{"formula": "FeMnPt3Ni", "sg": "No. 99", "case": "pressure: 2 GPa", "xc": "PBEsol", "remark": "not the ground state", "volumetric strain [%]": -0.946}
{"formula": "C10H8I2N2Ni", "sg": "No. 15", "case": "constrained to the C10H8I2N2Pt lattice", "xc": "r²SCAN+rVV10", "remark": "doubtful", "conduction-band effective mass [m_e]": 3.25}
{"formula": "MoCr3Al2C2", "sg": "No. 156", "case": "biaxially strained by -0.5% in the (10-10) plane", "xc": "vdW-DF-C09", "density of states N(E) averaged over approximately EF ± 0.2 eV [states/eV per atom]": 0.738}
{"formula": "Ta4Nb7", "sg": "No. 2", "case": "biaxially strained by -1.5% in the (001) plane", "xc": "PBEsol", "density of states N(E) averaged over approximately EF ± 0.4 eV [states/eV per atom]": 1.373, "strain energy [meV per atom]": 4.598, "average in-plane normal stress (+ tensile, − compressive) [GPa]": -2.890}